Computed values

rev-vdW-DF2 predicts that the Si-terminated PtSi(011) surface with one Si atom at 1.9 Å depth replaced by Ni (axis convention b < a < c) (remark: metastable, as a structure with a displaced host atom lies lower) has a vertical position of Ni above the clean surface's outermost atoms of -2.01 Å, a Ni displacement from the ideal lattice site of 0.29 Å, a nearest-neighbor Ni–Si distance of 2.26 Å, a nearest-neighbor Ni–Pt distance of 2.55 Å, an AIM atomic charge q_Ni of -0.03 e and a maximum host-atom displacement of 0.59 Å.

detailed balance with unit sticking on RPBE//rev-vdW-DF2 gives SiO adsorbed on Si-terminated tetragonal MoSi2(112) (remark: the same calculation in rev-vdW-DF2 missed its lab check on binding energies; the surface itself rearranges) a common logarithm of the desorption rate coefficient k_des in s⁻¹ at 200 °C of -4.0, a common logarithm of the desorption rate coefficient k_des in s⁻¹ at 300 °C of -0.4 and a common logarithm of the desorption rate coefficient k_des in s⁻¹ at 400 °C of 2.0.

HSE06 on r²SCAN geometries predicts that an O atom (neighbours In at 2.05 Å (which has 5 O), In at 2.09 Å (6 O), In at 2.29 Å (4 O); 2.26 Å from the defect) at an O vacancy holding one H (charge -1; as H on metal; the missing O was bonded to 3 In and 1 Zn; nearest metals Ga at 1.6 Å, In at 1.7 Å, In at 2.4 Å, Zn at 3.0 Å and In at 3.6 Å) in amorphous In-Ga-Zn oxide (In:Ga:Zn = 2:1:1) (remark: such values missed their lab check; a learned potential made the glass; metals trap two of the electrons, and in HSE06 such forms are almost never as stable as charge +1) has a ¹⁷O QCC (C_Q) of 5.92 MHz and an asymmetry parameter η of the electric field gradient tensor of 0.62.

hybrid DFT (HSE06) predicts that Os_W defect in a free-standing 2H-WS2 monolayer (remark: such sites, shapes and spins missed their lab check) has a net spin magnetic moment (q = 0) of 0.0 μB, a d_min(Os–S) in charge state 0 of 2.31 Å, a Bader charge of Os for the defect in charge state 0 of 0.59 e, a net spin magnetic moment (q = -1) of 1 μB, a d_min(Os–S) in charge state -1 of 2.33 Å and a Bader charge of Os for the defect in charge state -1 of 0.62 e.

r²SCAN + harmonic transition-state theory gives a Si3≡C• dangling bond near the Al2O3/4H-SiC(0001) interface (1.0 Å into the 4H-SiC from interface 2, the C face, (000-1), of 4H-SiC against Al2O3, total charge 0, reaction: among the atoms of C• + H2, a step that breaks C-H and Al-H and forms C-H, Al-H and Al-H) (remark: one path at one site in one model; a more direct path may be much lower; an end point may not be fully relaxed; more than one step, with one saddle converged; only H's modes are counted; no tunnelling; the same calculation in HSE06 missed its lab check) a H/D KIE for the reverse step at 125 °C of 2.5 and a H/D KIE for the reverse step at 400 °C of 1.8.

DLPNO-CCSD(T)/CBS//B3LYP-D4 plus ωB97M-V/SMD solvation predicts that the reaction of SiF3-NHSiH3 (Si3N4 cluster model) with two HF in water to break the Si–N bond (with 3 extra water molecules treated explicitly, 1 mol L⁻¹ preassembled etchant, via an associative pathway) (remark: this method missed its lab check) has a product-complex free energy at 25 °C, referenced to the free reactants of -74.7 kJ mol⁻¹.

DFT (r2SCAN) gives Hf on In's site next to interstitial O in InGaZnO4 in P2/m (Ga and Zn ordered in rows, charge +1, C1 but nearly Cs symmetry) a bond length r(O–O) in the defect center of 1.452 Å and a total spin magnetic moment of 0 μB.

r²SCAN+rVV10 predicts that single Sn atom on freestanding monolayer 1H-MoSe2 with one Mo and three adjacent Se atoms removed from the upper face (initial adsorption site, atom arriving from below) (remark: this method missed its lab check) has a height relative to the layer mid-plane (negative below) of -1.95 Å.

hybrid DFT (HSE06) predicts that the rhodium interstitial in 4H-SiC (spin state with total moment 1 μB for defect charge 0 and 0 μB for defect charge -1) (remark: other motions may carry the capture; the carrier changes its orbital on the way; such barriers missed their lab check, and real ones can be far lower) has an activation barrier for capture of an electron at charge 0, Marcus model of 0.25 eV.

r²SCAN with semicore states gives a Ga atom (bonded to 4 O at 1.84 to 1.90 Å) in amorphous In-Ga-Zn-O (In:Ga:Zn = 1:3:2) (melt-quench model no. 1, without defects) (remark: such values missed their lab check; a learned potential made the glass) a ⁷¹Ga quadrupolar coupling constant C_Q of 13.1 MHz.

harmonic transition-state theory on optB88-vdW//rev-vdW-DF2 gives the dissociation of Mo(NH)Cl* into MoCl* and NH* on Mo/N-terminated β-Mo2N(001) (remark: the same calculation in rev-vdW-DF2 missed its lab check on barriers) a base-10 logarithm of the forward reaction rate constant in s⁻¹ at 200 °C of 0.1, a base-10 logarithm of the forward reaction rate constant in s⁻¹ at 300 °C of 2.4, a base-10 logarithm of the forward reaction rate constant in s⁻¹ at 400 °C of 4.1 and a log₁₀(k_−1/s⁻¹), reverse step, per site with θ = 1 for each reacting adsorbate, T = 300 °C of 6.4.

HSE06 on r²SCAN geometries gives an In atom (bonded to 5 O; 3.97 Å from the defect) at interstitial H (charge +1; as a hydroxyl; nearest metals In at 2.5 Å, In at 2.8 Å, In at 2.9 Å, In at 3.1 Å and In at 3.1 Å) in amorphous In-Ga-Zn-O (In:Ga:Zn = 3:1:1) (remark: such values missed their lab check, which had only other elements; a learned potential made the glass) a ¹¹⁵In quadrupolar coupling constant C_Q of 278 MHz.

HSE06 on r²SCAN geometries gives an H atom (neighbours Ga at 1.57 Å (which has 3 O), In at 2.10 Å (5 O); nearest O at 2.56 and 2.56 Å) at an O vacancy holding one H (charge 0; as H on metal; the missing O was bonded to 1 In and 2 Ga; nearest metals Ga at 1.8 Å, In at 2.1 Å, Ga at 2.7 Å, Ga at 3.5 Å and Ga at 3.6 Å) in amorphous In-Ga oxide (In:Ga = 1:5) (remark: not checked against measurements; a learned potential made the glass; it may ionize in a larger cell; this form is never the stable one in HSE06) a Fermi contact term of the ¹H hyperfine interaction of 11.7 MHz, a ¹H A-tensor principal value (smallest by absolute value) of 10.5 MHz, a ¹H hyperfine coupling tensor principal component (intermediate in magnitude) of 10.8 MHz and a strongest principal hyperfine coupling to the hydrogen-1 nucleus of 13.8 MHz.

TASK predicts that a Si₂Ge≡Ge• centre near the SiO2/relaxed Si0.5Ge0.5(001) interface (in the Si0.5Ge0.5, 0.5 Å away from interface 2) (remark: one site in one model; shallow levels aren't counted) has a charge state with the lowest formation energy at every Fermi level in the Si0.5Ge0.5 gap of -1 e.

RPBE ΔSCF on r²SCAN+rVV10 geometries gives an O atom (in C8H8O2Ru; bonded to C, and to W of the surface; one of 2 alike) of reacted tricarbonyl(1,3-cyclohexadiene)ruthenium (split into C8H8O2Ru (on W) and CO (on W)) on bare W(110) (coverage 0.88 per nm²) (remark: its lab check passed, but had no case like this; other products may be lower) an O 1s binding energy (referenced to the Fermi level, calibrated to one measured line) of 530.75 eV.

r²SCAN+rVV10//rev-vdW-DF2 gives solid Cu(C14H28N3OS)2 (C14H28N3OS has SMILES CC(C)N(C(=O)N=C([S-])N(C(C)C)C(C)C)C(C)C) (crystal of discrete molecules packed in P-1, 1 f.u. in the primitive cell) (remark: the same calculation in rev-vdW-DF2 missed its lab check on differences between like compounds) an electronic sublimation energy (no vibrational corrections) of 216.7 kJ mol⁻¹ and a molar enthalpy of sublimation at T = 298 K of 214.2 kJ mol⁻¹.